formula & symmetry & functional & result \\
\hline
monoclinic ordered LiAlTe₁.₅Se₀.₅ & No. 5 & hybrid DFT (HSE06) & crystallographic density Dx 3.906 g/cm3; mean nearest-neighbor separation 2.532 angstrom; cell parameter a 12.98 angstrom; cell length b 6.295 angstrom; unit-cell parameter c 6.198 angstrom; angle β between the conventional lattice vectors a and c 117.2 ° \\
rhombohedral CdInAsTe & No. 160 & DFT (r2SCAN) & crystallographic density Dx 5.632 g/cm3; mean nearest-neighbor separation 2.686 angstrom; cell parameter a 4.440 angstrom; unit-cell parameter c 22.26 angstrom; average distance from the As site to its 4 nearest neighbors 2.664 angstrom \\